Compound	Case	Theory	Remark	Result
Ta(CH3O)2(a) → Ta(CH3O)(a) + CH3O(a) at the Si-terminated TaSi2(10-12) surface	-	harmonic transition-state theory on RPBE//rev-vdW-DF2	-	200 °C forward rate constant, log10(k/s⁻¹) 12.6; 300 °C forward rate constant, log10(k/s⁻¹) 12.7; 400 °C forward rate constant, log10(k/s⁻¹) 12.7; log10 of the site-normalized backward rate constant in s⁻¹ at unit coverages, 300 °C 11.2
reaction CH3N(CH3)CHO* + O* → CH3N(CH3)CO* + OH* on the Cu(111) surface	-	harmonic transition-state theory on RPBE//rev-vdW-DF2	-	log10 of the forward rate constant in site⁻¹ s⁻¹ at 200 °C and unit coverages 5.0; log10 of the forward rate constant in site⁻¹ s⁻¹ at 300 °C and unit coverages 6.3; log10 of the forward rate constant in site⁻¹ s⁻¹ at 400 °C and unit coverages 7.3; log10 of the site-normalized backward rate constant in s⁻¹ at unit coverages, 300 °C 5.4
surface reaction CH3C_ads → CH3_ads + C_ads over Ru(0001)	-	harmonic transition-state theory on RPBE//rev-vdW-DF2	a stray imaginary mode, so a lower structure may lie near	200 °C forward rate constant, log10(k/s⁻¹) -3.0; 300 °C forward rate constant, log10(k/s⁻¹) -0.2; 400 °C forward rate constant, log10(k/s⁻¹) 1.8; log10 of the site-normalized backward rate constant in s⁻¹ at unit coverages, 300 °C 4.4
CCHCHCHCHC* → CCHCHCHCC* + H* on Ir(111) precovered with 5.8 O/nm²	surface cell area 1.03 nm²	harmonic transition-state theory on RPBE//rev-vdW-DF2	the barrier may be too high, as the path starts above the reactants' lowest state	200 °C forward rate constant, log10(k/s⁻¹) -6.7; 300 °C forward rate constant, log10(k/s⁻¹) -3.3; 400 °C forward rate constant, log10(k/s⁻¹) -0.9; log10 of the site-normalized backward rate constant in s⁻¹ at unit coverages, 300 °C 1.4
reaction Mo(CH2CHCH2)Cp(CO)2* → Mo(cyclo[CCHCHCHCH])(CH2CHCH2)(CO)2* + H* on Mo(110) precovered with 2.9 CH2CHCH2 per nm²	surface cell area 1.75 nm²	harmonic transition-state theory on RPBE//rev-vdW-DF2	the layer rearranges into a higher form than its reference, and a lower one may exist; an adsorbed state may be short-lived; the search may have missed a lower arrangement of the layer; may be too fast, as any rise to the separated fragments isn't counted; the reactant is unbound in this method, so this means little	200 °C forward rate constant, log10(k/s⁻¹) 0.4; 300 °C forward rate constant, log10(k/s⁻¹) 2.4; 400 °C forward rate constant, log10(k/s⁻¹) 3.8
reaction Ta(N(CH3)2)4N* → Ta(N(CH3)2)3N* + N(CH3)2* on N-terminated ε-TaN(10-11)	-	harmonic transition-state theory on RPBE//rev-vdW-DF2	no saddle, as the path falls straight to the products	200 °C forward rate constant, log10(k/s⁻¹) 13.0; 300 °C forward rate constant, log10(k/s⁻¹) 13.1; 400 °C forward rate constant, log10(k/s⁻¹) 13.1; log10 of the site-normalized backward rate constant in s⁻¹ at unit coverages, 300 °C -10.6
the reaction CO* → C* + O* on Rh(111) precovered with 9.9 CO per nm²	1.01 nm² cell	harmonic transition-state theory on RPBE//rev-vdW-DF2	-	200 °C forward rate constant, log10(k/s⁻¹) -26.5; 300 °C forward rate constant, log10(k/s⁻¹) -19.7; 400 °C forward rate constant, log10(k/s⁻¹) -14.9; log10 of the site-normalized backward rate constant in s⁻¹ at unit coverages, 300 °C -2.8; log10 of the reactive sticking coefficient at 300 °C, neglecting site blocking by the layer -30.3
elementary step SiHBr* → SiH* + Br* on the Si-terminated (210) surface of TiSi (cell with b < c < a)	-	harmonic transition-state theory on RPBE//rev-vdW-DF2	-	200 °C forward rate constant, log10(k/s⁻¹) 11.1; 300 °C forward rate constant, log10(k/s⁻¹) 11.4; 400 °C forward rate constant, log10(k/s⁻¹) 11.6; log10 of the site-normalized backward rate constant in s⁻¹ at unit coverages, 300 °C 10.8
reaction Ir(acac)3* → Ir(acac)2* + acac* on Al/Ir-terminated IrAl(110)	acac: acetylacetonate	harmonic transition-state theory on optB88-vdW//rev-vdW-DF2	the same calculation in rev-vdW-DF2 missed its lab check on barriers; DFT didn't follow the whole path	200 °C forward rate constant, log10(k/s⁻¹) 5.0; 300 °C forward rate constant, log10(k/s⁻¹) 6.5; 400 °C forward rate constant, log10(k/s⁻¹) 7.6; log10 of the site-normalized backward rate constant in s⁻¹ at unit coverages, 300 °C -10.9; log10 of the reaction probability per gas-surface collision at 300 °C -2.5
the reaction Ti(HBr)NBr3* → TiNBr3* + HBr* on N/Ti-terminated TiN(100)	-	harmonic transition-state theory on RPBE//rev-vdW-DF2	freeing the products takes more than this barrier; only an estimate, as no saddle converged; a reactant or product has no intact minimum	200 °C forward rate constant, log10(k/s⁻¹) 12.6; 300 °C forward rate constant, log10(k/s⁻¹) 12.5; 400 °C forward rate constant, log10(k/s⁻¹) 12.5
reaction Hf(N(CH3)2)2(NH)* → Hf(HN(CH3)2)(N(CH3)2)N* on Hf/N-terminated HfN(100)	-	harmonic transition-state theory on rev-vdW-DF2	this method missed its lab check on barriers; the program warned about an electronic state	200 °C forward rate constant, log10(k/s⁻¹) -5.2; 300 °C forward rate constant, log10(k/s⁻¹) -1.8; 400 °C forward rate constant, log10(k/s⁻¹) 0.5; log10 kr (s⁻¹) for the reverse reaction at 300 °C 8.4
decomposition of surface-bound AlHF2 to surface-bound AlHF and fluorine adatom on W(110)	-	harmonic transition-state theory on RPBE//rev-vdW-DF2	-	200 °C forward rate constant, log10(k/s⁻¹) 7.6; 300 °C forward rate constant, log10(k/s⁻¹) 8.6; 400 °C forward rate constant, log10(k/s⁻¹) 9.2; log10 of the site-normalized backward rate constant in s⁻¹ at unit coverages, 300 °C 11.2; log10 of the reaction probability per gas-surface collision at 300 °C 0.0
Cl transfer from adsorbed SiHCl3 to the Mo/Si-terminated tetragonal MoSi2(110) surface to give SiHCl2* and Cl*	-	harmonic transition-state theory on optB88-vdW//rev-vdW-DF2	the same calculation in rev-vdW-DF2 missed its lab check on barriers	200 °C forward rate constant, log10(k/s⁻¹) 10.9; 300 °C forward rate constant, log10(k/s⁻¹) 11.3; 400 °C forward rate constant, log10(k/s⁻¹) 11.5; log10 of the site-normalized backward rate constant in s⁻¹ at unit coverages, 300 °C 8.5; log10 of the reaction probability per gas-surface collision at 300 °C 0.0
cyclo[CH2CHCHCHCHCHCHCH]* → cyclo[CCHCH2CHCHCHCHCH]* + H* on Al-terminated θ-CuAl2(001)	-	harmonic transition-state theory on r²SCAN+rVV10//rev-vdW-DF2	the same calculation in rev-vdW-DF2 missed its lab check on barriers; the surface itself rearranges	200 °C forward rate constant, log10(k/s⁻¹) -2.4; 300 °C forward rate constant, log10(k/s⁻¹) 0.3; 400 °C forward rate constant, log10(k/s⁻¹) 2.2; log10 of the site-normalized backward rate constant in s⁻¹ at unit coverages, 300 °C 3.6
reaction Mo(C6H6)* → Mo(cyclo[CCHCHCHCHCH])* + H* on Mo/N-terminated β-Mo2N(001)	-	harmonic transition-state theory on r²SCAN+rVV10//rev-vdW-DF2	the same calculation in rev-vdW-DF2 missed its lab check on barriers	200 °C forward rate constant, log10(k/s⁻¹) 5.1; 300 °C forward rate constant, log10(k/s⁻¹) 6.3; 400 °C forward rate constant, log10(k/s⁻¹) 7.2; log10 of the site-normalized backward rate constant in s⁻¹ at unit coverages, 300 °C 6.6
SiHCH3* dissociation to SiCH3* + H* on Si-terminated IrSi(011) (cell axes ordered b < a < c)	-	harmonic transition-state theory on RPBE//rev-vdW-DF2	the saddle has no imaginary mode on a rigid slab	200 °C forward rate constant, log10(k/s⁻¹) 8.9; 300 °C forward rate constant, log10(k/s⁻¹) 9.5; 400 °C forward rate constant, log10(k/s⁻¹) 10.0; log10 of the site-normalized backward rate constant in s⁻¹ at unit coverages, 300 °C 7.9
the reaction CHCHCHCHC* → CHCHCHC* + CH* on Al/Ni-terminated NiAl(110)	-	harmonic transition-state theory on RPBE//rev-vdW-DF2	-	200 °C forward rate constant, log10(k/s⁻¹) -4.6; 300 °C forward rate constant, log10(k/s⁻¹) -1.6; 400 °C forward rate constant, log10(k/s⁻¹) 0.5; log10 of the site-normalized backward rate constant in s⁻¹ at unit coverages, 300 °C 3.3
AlH3F* → AlH3* + F* step on the Al-terminated γ-TiAl(110) slab	-	harmonic transition-state theory on r²SCAN+rVV10//rev-vdW-DF2	the same calculation in rev-vdW-DF2 missed its lab check on barriers; a bond is so stretched that an adsorbate may be little more than its pieces; the barrier may be far too high, as the path may not begin at the reactant's lowest pose; the slab's lower magnetic state isn't used	200 °C forward rate constant, log10(k/s⁻¹) 0.9; 300 °C forward rate constant, log10(k/s⁻¹) 3.0; 400 °C forward rate constant, log10(k/s⁻¹) 4.5
the reaction Ni(cyclo[CCHCHCHCH])(CH2CHCH2)* → Ni(CH2CHCH2)* + cyclo[CCHCHCHCH]* on Ni(111)	-	harmonic transition-state theory on r²SCAN+rVV10//rev-vdW-DF2	the same calculation in rev-vdW-DF2 missed its lab check on barriers; no saddle, and the path may rise further	200 °C forward rate constant, log10(k/s⁻¹) 3.0; 300 °C forward rate constant, log10(k/s⁻¹) 5.0; 400 °C forward rate constant, log10(k/s⁻¹) 6.4; log10 of the site-normalized backward rate constant in s⁻¹ at unit coverages, 300 °C 13.1
breakdown of Sc(C2H4)Cl2 already adsorbed on Al/Sc-terminated Al3Sc(111) into ScCl2* and C2H4*	-	harmonic transition-state theory on optB88-vdW//rev-vdW-DF2	the same calculation in rev-vdW-DF2 missed its lab check on barriers	200 °C forward rate constant, log10(k/s⁻¹) 9.7; 300 °C forward rate constant, log10(k/s⁻¹) 10.5; 400 °C forward rate constant, log10(k/s⁻¹) 11.1; log10 of the site-normalized backward rate constant in s⁻¹ at unit coverages, 300 °C 10.2
the reaction cyclo[CH(SiH3)CHCHCHCH]* → cyclo[CH(SiH2)CHCHCHCH]* + H* on Co/Si-terminated CoSi(100)	-	harmonic transition-state theory on RPBE//rev-vdW-DF2	the barrier may be too low, as DFT didn't follow the whole path; it probably has a faster way to split	200 °C forward rate constant, log10(k/s⁻¹) 12.0; 300 °C forward rate constant, log10(k/s⁻¹) 12.2; 400 °C forward rate constant, log10(k/s⁻¹) 12.4; log10 of the site-normalized backward rate constant in s⁻¹ at unit coverages, 300 °C 9.6; log10 of the reaction probability per gas-surface collision at 300 °C -0.4
reaction Ni(dmap)* → Ni(CH3N(CH3)CH2C(CH3)O)* + H* on Ni/Si-terminated NiSi(010) (axes b < a < c)	dmap: 1-dimethylamino-2-propoxide	harmonic transition-state theory on rev-vdW-DF2	this method missed its lab check on barriers; the barrier may be too low, as DFT didn't follow the whole path	200 °C forward rate constant, log10(k/s⁻¹) -1.1; 300 °C forward rate constant, log10(k/s⁻¹) 1.4; 400 °C forward rate constant, log10(k/s⁻¹) 3.2; log10 of the site-normalized backward rate constant in s⁻¹ at unit coverages, 300 °C 2.5
elementary step SiHCl* → SiH* + Cl* on the Si-terminated (210) surface of HfSi (cell with b < c < a)	-	harmonic transition-state theory on RPBE//rev-vdW-DF2	-	200 °C forward rate constant, log10(k/s⁻¹) 11.1; 300 °C forward rate constant, log10(k/s⁻¹) 11.4; 400 °C forward rate constant, log10(k/s⁻¹) 11.5; log10 of the site-normalized backward rate constant in s⁻¹ at unit coverages, 300 °C 9.4
SiH2F2* ⟶ SiH2F* + F* at the Ni-terminated (100) facet of δ-phase Ni2Si (lattice constants b < a < c)	-	harmonic transition-state theory on r²SCAN+rVV10//rev-vdW-DF2	the same calculation in rev-vdW-DF2 missed its lab check on barriers; it probably has a faster way to split	200 °C forward rate constant, log10(k/s⁻¹) 1.8; 300 °C forward rate constant, log10(k/s⁻¹) 3.7; 400 °C forward rate constant, log10(k/s⁻¹) 5.0; log10 of the site-normalized backward rate constant in s⁻¹ at unit coverages, 300 °C 7.2; log10 of the reaction probability per gas-surface collision at 300 °C 0.0
surface decomposition of AlBrI3* to AlI3* + Br* on the Al termination of Al3Ti(110)	-	harmonic transition-state theory on RPBE//rev-vdW-DF2	-	200 °C forward rate constant, log10(k/s⁻¹) 3.7; 300 °C forward rate constant, log10(k/s⁻¹) 5.2; 400 °C forward rate constant, log10(k/s⁻¹) 6.3; log10 of the site-normalized backward rate constant in s⁻¹ at unit coverages, 300 °C -1.6
the reaction CH2NH2* → CH2* + NH2* on Si-terminated PtSi(011) (axes b < a < c)	-	harmonic transition-state theory on r²SCAN+rVV10//rev-vdW-DF2	the same calculation in rev-vdW-DF2 missed its lab check on barriers	200 °C forward rate constant, log10(k/s⁻¹) 6.4; 300 °C forward rate constant, log10(k/s⁻¹) 7.6; 400 °C forward rate constant, log10(k/s⁻¹) 8.5; log10 of the site-normalized backward rate constant in s⁻¹ at unit coverages, 300 °C 0.9
reaction Si2H6* → 2 SiH3* on Si-terminated CoSi2(111) precovered with 16.1 Si per nm²	surface cell area 1.12 nm²	harmonic transition-state theory on r²SCAN+rVV10//rev-vdW-DF2	the same calculation in rev-vdW-DF2 missed its lab check on clean surfaces' barriers	200 °C forward rate constant, log10(k/s⁻¹) 1.9; 300 °C forward rate constant, log10(k/s⁻¹) 3.6; 400 °C forward rate constant, log10(k/s⁻¹) 4.9; log10 of the site-normalized backward rate constant in s⁻¹ at unit coverages, 300 °C -8.8; log10 of the reaction probability per gas-surface collision at 300 °C -8.7
surface decomposition of CHCHCHCCH* to CHCCHCHC* + H* on the Si termination of NbSi2(10-12)	-	harmonic transition-state theory on r²SCAN+rVV10//rev-vdW-DF2	the same calculation in rev-vdW-DF2 missed its lab check on barriers	200 °C forward rate constant, log10(k/s⁻¹) 5.0; 300 °C forward rate constant, log10(k/s⁻¹) 6.4; 400 °C forward rate constant, log10(k/s⁻¹) 7.5; log10 of the site-normalized backward rate constant in s⁻¹ at unit coverages, 300 °C 4.9
reaction Ti(CH3CH(CH3)O)(CH3C(CH3)O)* → Ti(CH3CH(CH3)O)* + CH3C(CH3)O* on Si/Ti-terminated C54-TiSi2(131) (axes a < b < c)	-	harmonic transition-state theory on optB88-vdW//rev-vdW-DF2	the same calculation in rev-vdW-DF2 missed its lab check on barriers; the saddle has no imaginary mode on a rigid slab; the barrier may be too low, as DFT didn't follow the whole path	200 °C forward rate constant, log10(k/s⁻¹) -5.9; 300 °C forward rate constant, log10(k/s⁻¹) -2.4; 400 °C forward rate constant, log10(k/s⁻¹) 0.0; log10 of the site-normalized backward rate constant in s⁻¹ at unit coverages, 300 °C 7.0
breakdown of AlH2(CH2CHCH2) already adsorbed on Al/Rh-terminated RhAl(110) into AlH2* and CH2CHCH2*	-	harmonic transition-state theory on r²SCAN+rVV10//rev-vdW-DF2	the same calculation in rev-vdW-DF2 missed its lab check on barriers	200 °C forward rate constant, log10(k/s⁻¹) 7.4; 300 °C forward rate constant, log10(k/s⁻¹) 7.9; 400 °C forward rate constant, log10(k/s⁻¹) 8.4; log10 of the site-normalized backward rate constant in s⁻¹ at unit coverages, 300 °C 8.2; log10 of the reaction probability per gas-surface collision at 300 °C 0.0
reaction RuH2(PF3)2* → RuH(PF3)2* + H* on Ru/Si-terminated CsCl-type RuSi(110)	-	harmonic transition-state theory on rev-vdW-DF2	this method missed its lab check on barriers	200 °C forward rate constant, log10(k/s⁻¹) 8.6; 300 °C forward rate constant, log10(k/s⁻¹) 9.4; 400 °C forward rate constant, log10(k/s⁻¹) 9.9; log10 of the site-normalized backward rate constant in s⁻¹ at unit coverages, 300 °C 10.3
reaction Co(Me-amd)2* + O* → Co(CH3NC(CH3)NCH2)(Me-amd)* + OH* on Co(0001)	Me-amd: N,N'-dimethylacetamidinate	harmonic transition-state theory on RPBE//rev-vdW-DF2	-	log10 of the forward rate constant in site⁻¹ s⁻¹ at 200 °C and unit coverages 4.2; log10 of the forward rate constant in site⁻¹ s⁻¹ at 300 °C and unit coverages 5.9; log10 of the forward rate constant in site⁻¹ s⁻¹ at 400 °C and unit coverages 7.0; log10 of the site-normalized backward rate constant in s⁻¹ at unit coverages, 300 °C 10.4